First-principles data

Ta5W2 (R-3m) | EAM (force field) | atomic volume 17 A^3/atom
NbVRh2Pt2Zn2 (C222) | GGA-PBEsol (remark: doubtful: it relaxed to a cell whose proportions differ from the given one's by over 8%) | incompressibility 234 GPa
SrNi2Zn3 (P6/mmm) | PET-OMat-S (machine-learned potential) | incompressibility 78 GPa
NiPtH6 (R-3) | BLYP | atomic volume 9 A^3/atom
BeHgZnS3 (Imm2), -1.5% equibiaxial strain in (100) | DFT-LDA | calculated minimum direct band gap 1.089 eV
LaAgSSe (R-3m) | HSE | atomic volume 26 A^3/atom
Cs2AgF5 (P4/mmm) | PET-MAD-S 1.6 (machine-learned potential) | arithmetic mean of the Voigt and Reuss shear moduli 8.83 GPa | Hill-averaged Young's modulus 23.01 GPa | C11 30.00 GPa | C12 6.38 GPa | C13 17.45 GPa | C33 43.64 GPa
TaMo2 (P4/mmm) | GGA-PBEsol | ρ(300 K) 5 μΩ·cm
CaAgSeCl (R-3m), +1.5% equibiaxial strain in (0001) | r²SCAN+D3(BJ) (remark: without LO-TO splitting) | top zone-centre optical mode 252 1/cm
Zr2TaCN (C2), fixed Zr2VCN cell | r²SCAN | ρ(300 K) 39 μΩ·cm
Zn2PdPt3Si4 (C2) | r²SCAN+SOC | formation enthalpy -0.5 eV atom⁻¹
Sc3Al2AgSe8 (R3m) | SCAN+rVV10 | electron band mass 0.25 m_0
B5P3AsSb (R3m) | r²SCAN (remark: doubtful: the gap is so narrow that the bands may be inverted) | harmonic mean of the directional hole effective masses 0.291 m_0
Pd7Li (Fm-3m) | r²SCAN | ρ 10.71 g cm⁻³ | mean nearest-neighbor separation 2.742 angstrom | unit-cell parameter a 7.755 angstrom | Li-site bond length averaged over the 12 nearest neighbours 2.742 angstrom
CsSc2F7 (Cmmm) | TASK (remark: doubtful) | electron band mass 3.00 m_0
InSnTe3 (P-31m) | HSE06+D3(BJ) | lowest ω_opt(Γ) (< 0 if imaginary) 28.54 1/cm